{"compound": "YRuZn", "space_group": "P-6m2", "method": "DFT-HSE06", "calculated band gap [eV]": 0.00}